amorphous Co45Fe35Al10B10 was studied in DFT (r2SCAN) (remark: a learned potential made the glass), where its density ρ equals 7.50 g/cm³.
Within r2SCAN+rVV10, glassy SiBON (31 at.% Si, 7.7 at.% B, 36.8 at.% O and 24.5 at.% N) (remark: a learned potential made the glass) is found to have a harmonic specific heat at 100 K of 0.215 kJ/(kg K), a harmonic specific heat at 150 K of 0.370 kJ/(kg K), a harmonic specific heat at 200 K of 0.508 kJ/(kg K), a harmonic specific heat at 250 K of 0.629 kJ/(kg K), a harmonic specific heat at room temperature of 0.733 kJ/(kg K) and a harmonic specific heat at 400 K of 0.893 kJ/(kg K).
Within r2SCAN+rVV10, glassy titanium niobium tantalum oxide (Nb/(Ti+Nb+Ta) = 0.32, Ta/(Ti+Nb+Ta) = 0.22) (remark: a learned potential made the glass) is found to have a harmonic specific heat at 500 K of 0.559 kJ/(kg K) and a harmonic specific heat at 600 K of 0.581 kJ/(kg K).
H on O's site in amorphous TiO2 (mean over sites) was studied in hybrid DFT (HSE06) (remark: this method missed its lab check; a learned potential made the glass), where its vertical trap level above the valence band edge for q = 0 → +1 equals 2.60 eV and its E_CBM − ε_vert(0→+1) equals 1.64 eV.